DFT results

* cubic BN (F-43m) with S on 6.25% of the N sites (5.3×10²¹ cm⁻³), periodic array of neutral dopants, at the undoped r2SCAN lattice, no spin-orbit coupling: TASK on r2SCAN geometries (remark: the same calculation in HSE06 missed its lab check) electron optical effective mass 0.484 m_e, unscreened free-carrier plasma energy 3.89 eV
* amorphous InGaZnO4, reaction Zn-O + CH3OH → Zn-OCH3 + H-O of one molecule with one Zn-O bond, at one 1.97 Å bond picked for a low transition state, with the attacked Zn bonded to 4 O, and the leaving O to 2 Zn and 2 In at angles of 84°, 113° and 166° to the bond: r2SCAN on r2SCAN+rVV10 geometries (remark: barely checked against measurements; a learned potential made the glass; other bonds change too; probably about 0.2 eV too low, to judge by coupled cluster on molecules; the search is unsure in glasses with a metal; the highest of 2 saddles; includes the molecule's move from another atom, where it may react more easily; a higher saddle may lie on the way) ETS − E(lowest state of the molecule beside the bond) 0.02 eV
* freestanding (110)-oriented rutile TiO2 (P42/mnm) film 6 cation layers thick, 1 Sr_Ti and 1 V_O in a bare 2×1 cell of 38 Å², dopants in the first subsurface cation layer: LDA on r2SCAN+rVV10 geometries (remark: not checked against measurements) solution energy (taking up rock-salt SrO and giving off rutile TiO2) 0.693 eV per Sr, change in E_vac(dopant side) − E_vac(far side) due to doping 0.32 eV
* clean (001)-oriented monoclinic HfO2 surface, surface Hf atom (bonded to 5 O, and to Cl of the adsorbate; 1.2 Å below the adsorbate-free surface's top heavy atom; one of 2 alike) beside reacted AlCl3 (split into AlCl2 (on Hf and O) and Cl (on Hf)), adsorbed at an areal density of 0.95/nm²: PBEsol ΔSCF on r2SCAN+rVV10 geometries (remark: its lab check passed, but had no case like this; the surface is metastable, as it has a lower form; its calibration, in a metal, may not carry over; other products may be lower; less sure for a transition metal in a compound) Hf 4f7/2 core-level binding energy (CLBE, from the surface's pre-adsorption vacuum level, aligned to one measured peak) 21.86 eV
* hexagonal hafnium boride HfB2 (P6/mmm), diffusion of interstitial C, at the highest-energy saddle point for 3D diffusion, C coordinated by 2 B and 2 Hf: DFT (r2SCAN) minimum C-B distance 1.58 Å, minimum C-Hf distance 1.96 Å, separation of the carbon atom from the closest ideal C-neighboring boron lattice site 1.56 Å, jump length of C 0.88 Å
* α-cristobalite SiO2(101) with 4.9 single silanols per nm², Cl atom (in Cl2Si; bonded to Si; accepting an H bond from O; one of 2 alike) of the adsorbed product of the step O-H* + O-SiCl3* → (O)2SiCl2* + HCl (earlier: SiCl4 binds at O-H and loses Cl as HCl), coverage 0.61 per nm²: HSE06 ΔSCF on r2SCAN+rVV10 geometries (remark: not checked against measurements; the product may have lower forms) Cl 2p3/2 core-electron binding energy shift (ΔCEBE) relative to Cl bound to Si in an isolated SiCl4 molecule -0.25 eV
* interstitial Fe in amorphous Si3N4, mean over the most stable site of each cell: PBEsol on r2SCAN geometries (remark: not checked against measurements; a learned potential made the glass; the guest binds to a flaw of the glass in some cells; charge or spin leaves the guest in some cells; this method may prefer other sites) (+/0) thermodynamic transition level above the valence band edge 1.42 eV
* amorphous Ga-Zn mixed oxide with a molar Ga-to-Zn ratio of 1:5, O atom (neighbours Ga at 1.89 Å (which has 4 O), Zn at 2.00 Å (4 O), Zn at 2.03 Å (4 O), Zn at 2.11 Å (5 O)), non-defective cell, melt-quench realization 3, spectrum broadened by 1 eV, photon energies calibrated using the experimental ZnO peak: r2SCAN with a full core hole (remark: not checked against measurements; a learned potential made the glass) oxygen K-edge photoabsorption cross section at peak 1 of 2 1.41 Mb, O K-edge absorption cross section at the 2nd of 2 peaks 0.55 Mb
* MoO2Br2 on Si-terminated tetragonal MoSi2(112) with 16.9 preadsorbed Si atoms/nm², cell cross-section 1.24 nm^2: rev-vdW-DF2 (remark: the surface itself rearranges; the layer rearranges into a lower form than its reference; the layer has a lower arrangement that the search missed) d_min(Mo–Si), adsorbate Mo to surface Si 2.61 Å, d_min(O–Si), adsorbate O to surface Si 1.63 Å, maximum Mo-Br bond length within the adsorbate 2.54 Å, maximum Mo-O bond length within the adsorbate 1.94 Å
* Ga2O3 in the amorphous phase, Ga atom (bonded to 5 O; 3.25 Å from the defect) at interstitial H (charge -1; as H on metal; nearest metals Ga at 1.5 Å, Ga at 2.5 Å, Ga at 2.8 Å, Ga at 3.0 Å and Ga at 3.2 Å): DFT (r2SCAN) (remark: such values missed their lab check; a learned potential made the glass; usually not the lowest form at this charge; includes a lasting rearrangement of the glass) gallium-71 quadrupolar coupling C_Q 17.7 MHz, EFG tensor asymmetry 0.24
* bixbyite Sc2O3, P substitutional on O, μi = μi(pure element) for every species: hybrid DFT (HSE06) (remark: an unsure finite-size correction; not checked against measurements) ΔEf(q = +7) with the Fermi energy at the VBM -9.14 eV
* β-Si3N4(0001) facet functionalized with F at 6.0/nm² and NH at 6.0/nm², etch step (*N)2SiF2 + Cl(g) → (*N)SiClF2 + *N• (Cl• breaking the Si-N back bond, from the Si side; once the site has reacted with 1 HF; the site also has a dative bond to *NH2), 1.50 nm^2 surface supercell: HSE06-D3(BJ)//r2SCAN+rVV10 (remark: this method missed its lab check on barriers; any barrier to the etchant's arrival is left out; semilocal DFT tends to lower or remove radicals' barriers; the saddle covers only a later part of the step; the saddle may be that of another motion; without the halogen atom's spin-orbit coupling) energy of the TS referenced to the separated reactants 0.03 eV
* atomic N on Me-amd-precovered (3.1 nm⁻²) Ru(0001), 1.59 nm² cell, Me-amd: N,N'-dimethylacetamidinate: rev-vdW-DF2 d_min(N–Ru), adsorbate N to surface Ru 1.91 Å
* chlorinated rutile TiO2(110), with 2.6 terminal Cl and 2.6 bridging Cl per nm², O atom (bonded to Ru; one of 2 alike) of intact adsorbed RuO4, adsorbed at an areal density of 0.87/nm²: r2SCAN ΔSCF on r2SCAN+rVV10 geometries (remark: not checked against measurements; less sure, as electrons probably drifted into a level that the hole pulls down) O 1s core-electron binding energy shift (ΔCEBE) relative to O bound to Ru in an isolated RuO4 molecule -1.26 eV, final-state contribution to the O 1s core-level shift relative to O bonded to Ru in gas-phase RuO4 -2.59 eV
* reaction Si2H6* + F* → SiH3SiH2* + HF* on Ru/Si-terminated CsCl-type RuSi(110) precovered with 12.3 F per nm², cell cross-section 0.97 nm^2: harmonic transition-state theory on optB88-vdW//rev-vdW-DF2 (remark: the same calculation in rev-vdW-DF2 missed its lab check on clean surfaces' barriers; the surface itself rearranges; the layer rearranges into a lower form than its reference; an adsorbed state may be short-lived; it may split as it lands; the layer has a lower arrangement that the search missed; may include a further rebuilding of the surface; only an estimate, as no saddle converged) log10 of the site-normalized forward rate constant in s⁻¹ at unit coverages, 200 °C -5.3, log10 of the site-normalized forward rate constant in s⁻¹ at unit coverages, 300 °C -2.6, log10 of the site-normalized forward rate constant in s⁻¹ at unit coverages, 400 °C -0.7
* gas-phase silylation Rh(hfac)(CO)2 + SiH2Cl2 → Rh(SiHCl2)(CO)2 + Hhfac, Hhfac: hexafluoroacetylacetone (enol), hfac: hexafluoroacetylacetonate: ωB97X-D3(BJ) molar entropy of the transition structure for elementary step 2 of 2 on the singlet PES relative to the separated reactants (298 K, 1 bar) -162.3 J/(mol K), zero-point energy contribution to the transition-state enthalpy relative to the separated reactants (singlet pathway, step 2 of 2) -4.3 kJ/mol
* an adatom of Ca on free-standing monolayer 2H-WS2: hybrid DFT (HSE06) (remark: the spin is unsure; a carrier spreads over the cell; such sites, shapes and spins missed their lab check) spin magnetic moment per supercell, charge state 0 2 Bohr magnetons
* the aqueous cleavage of the Si-O bond of Si(CH2Cl)(CH3)2-OSiH3 (a cluster model of a silylated oxide or low-k film) by HF2⁻, 3 further explicit waters, etchant at 1 mol/L, associative path: PBE0-D3(BJ)/SMD//B3LYP-D4 (remark: this method missed its lab check) Gibbs free energy barrier at 25 °C (largest rise from the reactants or any preceding minimum) 82.9 kJ/mol, log10 of the per-bond transition state theory rate in s⁻¹ at 25 °C in 1 M etchant -1.7
* the gas-phase protolysis V(N(CH3)2)4 + HCOOH → V(N(CH3)2)3(HCOO) + HN(CH3)2: PW6B95-D3(BJ)//ωB97X-D3(BJ) (remark: the same calculation in ωB97M-V missed its lab check on transition metals' reaction enthalpies) molar reaction enthalpy ΔrH at T = 298 K -66.4 kJ/mol
* a shorted capacitor of wurtzite Al0.67Sc0.33N (0001) between Ti-ended TiN(111) electrodes, 8 cation planes thick, ordered alloy with zigzag chains of the rarer cation, rock-salt TiN strained to fit the film, abrupt single-domain model, with 1/3 N removed and 1/3 O added for each outermost cation at its top interface, polarized toward the top interface: r2SCAN+rVV10 (remark: not checked against measurements) average out-of-plane polar displacement of cations relative to anions in the bulk 0.50 Å
* cubic BAs (F-43m), stretched equally in all directions within (110), thickness unconstrained: DFT (r2SCAN) change in volume when biaxially strained by 0.8% 1.4 %, change in volume when biaxially strained by 2% 3.6 %, change in volume when biaxially strained by 4% 7.3 %, change in volume when biaxially strained by 6% 11.2 %, change in volume when biaxially strained by 8% 15.2 %, change in volume when biaxially strained by 10% 19.4 %
* fifth transition state in the aqueous cleavage of the Ge-O bond of Ge(OH)3-OGe(OH)3 (a cluster model of GeO2) by oxalic acid, 3 further explicit waters, etchant at 1 mol/L, associative path; at this point: 2 H transfers: B3LYP-D4/C-PCM interatomic distance r(Ge-O) for the bond to the departing group 2.092 Å, magnitude of the imaginary frequency ν‡ 485 cm⁻¹
* NH2O⁻ attack on a GeH(SiH3)(OH)-SiH3 cluster representing SiGe with Ge–Si bond rupture in aqueous medium, 1 M etchant, +3 explicit H2O, direct reaction, no adduct formed: ωB97M-V/C-PCM//B3LYP-D4 (remark: this method missed its lab check; ωB97M-V's barriers for Ge and SiGe are far above those from measured etch rates) Gibbs free energy barrier at 25 °C (largest rise from the reactants or any preceding minimum) 79.6 kJ/mol, log10 of the per-bond transition state theory rate in s⁻¹ at 25 °C in 1 M etchant -1.1
* NH2 on the Al/Co-terminated (110) surface of CoAl at an initial I coverage of 3.3 atoms nm⁻², cell cross-section 0.91 nm^2: rev-vdW-DF2 q_ads (Bader) -0.66 e, change in surface work function after adsorption -0.27 eV, highest-frequency harmonic mode of the adsorbate 3399 cm⁻¹
* amorphous In-Zn mixed oxide with a molar In-to-Zn ratio of 1:5, O atom (bonded to 1 In and 3 Zn; 2.97 Å from the defect) at an O vacancy holding two H (charge +2; as one H on metal and a hydroxyl; the missing O was bonded to 4 Zn; nearest metals Zn at 1.9 Å, Zn at 2.0 Å, Zn at 2.2 Å, Zn at 2.4 Å and Zn at 2.7 Å): DFT (r2SCAN) (remark: not checked against measurements; a learned potential made the glass; without the cell's charged background, about 0.2 eV higher per unit of positive charge; with the core hole its sign may differ) initial-state O 1s core-level shift (CLS) from the mean O binding energy in the defect-free film 0.01 eV, initial-state ΔBE(O 1s) vs. the same atom without the defect -0.04 eV
* a Si dangling bond (backed by three Si) near the interface of HfO2 on Si(001), 0.7 Å into the Si from interface 2, the lower (001) face of Si against HfO2, total charge 0, reaction: Si• + H2S → Si-SH + H: LC-ωPBE (remark: one path at one site in one model; the released atom ends up bonded, not free; the reactants have a lower arrangement; not checked against measurements) energy difference between final and initial states, E_f − Ei -0.63 eV
* otherwise H-covered AlN(0001), reaction In(CH3)3(g) + NH2* → NH(In(CH3)2)* + CH4(g) (exchange with a surface group; the two bonds swap partners) at a surface Al atom, H on three top atoms in four, a neighbouring Al bears H, 1.00 nm² cell: HSE06-D3(BJ)//r2SCAN+rVV10 (remark: not checked against measurements; other bonds change too; the surface rearranged as it relaxed) reaction energy from separated reactants to separated products -2.32 eV, energy change from separated reactants to products still adsorbed on the surface -2.52 eV, E_des of the gaseous product 0.19 eV
* Si(100)-(2×1), with one Cl on each dimer atom, one impact of a neutral 25 eV He atom, incident along the normal, aimed at a point 0.1 Å from the highest Si atom, on a line that passes 0.75 Å from Cl 1.9 Å above the top and 0.10 Å from Si at the top, slab at 0 K, depths below the host's highest atom, negative above it: r2SCAN molecular dynamics (remark: one trajectory, not a mean) projectile's kinetic energy 0.4 fs into the simulation 24.98 eV, projectile's kinetic energy 2.2 fs into the simulation 24.72 eV, projectile's kinetic energy 4.2 fs into the simulation 22.64 eV, projectile's kinetic energy 6.3 fs into the simulation 14.14 eV, projectile's kinetic energy 9 fs into the simulation 14.04 eV, projectile's kinetic energy 11.2 fs into the simulation 19.73 eV
* gaseous MoCpCl3: PW6B95-D3(BJ)//ωB97X-D3(BJ) (remark: the singlet is spin-contaminated, so the true gap may be twice this) singlet energy relative to the triplet 27.9 kJ/mol
* Hf(CH3NCH2) adsorbed on Si-terminated HfSi(210) (axes b < c < a): rev-vdW-DF2 d_Hf–N of the adsorbed species 1.99 Å, maximum C-N bond length within the adsorbate 1.46 Å
* GaN(0001) surface with OH on three out of every four top Ga atoms and H2O on the fourth, reaction O-H* + AlMe3 → O-AlMe2* + CH4 (first ligand exchange), periodic surface cell, 1.05 nm²: ωB97M-V//r2SCAN+rVV10 (remark: r2SCAN+rVV10 missed its lab check on barriers; other bonds change too; the polar slab has an unscreened field) activation barrier from the adsorbed state 0.45 eV
* In-Ga-Zn oxide (amorphous, 1:4:1 metal atomic ratio), Ga atom (bonded to 4 O at 1.82 to 1.90 Å) (the lower in coupling of 2 such), undefected host, quenched structure no. 7: HSE06 on r2SCAN geometries (remark: such values missed their lab check; a learned potential made the glass) gallium-71 quadrupolar coupling C_Q -12.0 MHz